Simulation summary

monoclinic Ga2Al2NP3 (space group Cm, monoclinic), (010) face, d_slab = 9.1 Å; DFT-LDA; CBM depth below vacuum 4.49 eV
Ti2V10Cr3Mo (space group Pmmm); PET-OMat-S (machine-learned potential); G_VRH 16.68 GPa; aggregate Young's modulus Y (VRH) 48.45 GPa; maximum zone-centre vibrational frequency of the computational cell 284.0 cm⁻¹; E_mix (ref. TiV5Mo2 and TiV5Cr2, both I4/mmm) 3.425 meV atom⁻¹; Poisson's ratio (Voigt–Reuss–Hill average) 0.453; polycrystalline longitudinal sound velocity 5.413 km/s
orthorhombic Cr4N (space group Fdd2, orthorhombic), (010) face, d_slab = 4.6 Å; EV93 (remark: doubtful); total magnetic moment per atom 0.21 Bohr magnetons per atom
monoclinic CsBiO2 (space group C2/c, monoclinic), neutral O vacancy defect (Vac(O)), 32 atoms per supercell; HSE06 hybrid DFT; mean radial shift ⟨Δr⟩ of the defect's first neighbours (negative if inward) -0.041 Å; largest displacement magnitude among host-lattice atoms 0.185 Å
Nb2Co7, film with its surfaces parallel to the (001) planes, ~12 Å thick, outermost Co replaced by Ni; DFT (PBEsol); density of states N(E) averaged over approximately EF ± 0.2 eV 1.204 states/eV per atom; spin polarization near the Fermi level -32.03 %; highest spin moment of any atom 0.988 μB
orthorhombic WAlO4 (space group Cmmm, orthorhombic), substitutional B impurity at the O site (B(O)) (next to 1 Al and 2 W), B doping level: 12.5%; DFT-LDA; density of states N(E) averaged over approximately EF ± 0.4 eV 0.293 states/eV per atom
monoclinic Cd2ZnWO6 (space group P21/c, monoclinic), substitutional Hg impurity at the Zn site (Hg(Zn)), 1/4 substitution; r2SCAN+D3(BJ)-ATM; ΔE_sub 3.41 eV
moncheite (platinum ditelluride), substitutional B impurity at the Pt site (B(Pt)), 1/18 substitution; r2SCAN+SOC (remark: doubtful: it includes the strain energy of another functional's geometry); ΔE_sub 2.95 eV
monoclinic Au3Sb2 (space group P21/c, monoclinic), neutral Sb-on-Au antisite (Sb(Au)) (4-fold site), 30 atoms per supercell; r2SCAN meta-GGA; density of states N(E) averaged over approximately EF ± 0.4 eV 0.346 states/eV per atom
orthorhombic La2Pt3IrSn4 (space group C222, orthorhombic); r2SCAN+SOC; density of states N(E) averaged over approximately EF ± 0.4 eV 0.546 states/eV per atom
monoclinic Pt4PdNi3Ge8 (space group Cm, monoclinic); vdW-DF-cx; density of states N(E) averaged over approximately EF ± 0.4 eV 0.304 states/eV per atom
orthorhombic Ca2In8Sn (space group Cmmm, orthorhombic), substitutional Pb impurity at the In site (Pb(In)) (site 3 of 3), 1/24 substitution; r2SCAN+SOC; density of states N(E) averaged over approximately EF ± 0.4 eV 0.466 states/eV per atom
monoclinic CoNi7Si2Ge2 (space group Pm, monoclinic), substitutional Ga impurity at the Si site (Ga(Si)) (next to 10 Ni), 1/4 substitution; r2SCAN+rVV10; ΔE_sub 0.50 eV
monoclinic ZnVF5 (space group C2/c, monoclinic); r2SCAN0 (remark: doubtful); theoretical largest spacing between adjacent energy levels near the Fermi level 4.958 eV
orthorhombic magnesium metasilicate (space group Imm2, orthorhombic), neutral O vacancy defect (Vac(O)) (site 4 of 4), 30 atoms per supercell; DFT (PBEsol); theoretical largest spacing between adjacent energy levels near the Fermi level 3.281 eV; theoretical E_LUMO − E_HOMO 3.281 eV; vs experiment: undoped MgSiO3 (enstatite, Pbca): band gap 8.8 eV (300 K, normal-incidence specular reflectance)
α-tellurium dioxide, (100) face, d_slab = 7.3 Å; DFT-LDA; CBM depth below vacuum 3.03 eV